Calculated properties

Cl2 I2 Mg1 Tl2 (I4/mmm), at 1.5 GPa
functional: MACE-MPA-0 (machine-learned potential)
shear modulus (VRH average): 10.39 GPa
Hill Young's modulus E<sub>H</sub>: 27.90 GPa
second-order elastic constant C<sub>11</sub>: 49.31 GPa
second-order elastic constant C<sub>12</sub>: 25.71 GPa
second-order elastic constant C<sub>13</sub>: 17.35 GPa
second-order elastic constant C<sub>33</sub>: 47.13 GPa

Al1 Ga1 In1 N4 Sc1 (Pm)
functional: PET-OMat-S (machine-learned potential)
shear modulus (VRH average): 67.80 GPa
Hill Young's modulus E<sub>H</sub>: 176.7 GPa
Poisson's ratio (Voigt–Reuss–Hill average): 0.303
longitudinal wave velocity of the polycrystalline aggregate: 6.969 km s⁻¹
transverse acoustic velocity v<sub>T</sub> in polycrystalline form: 3.705 km s⁻¹
Debye temperature from elastic constants: 522.4 K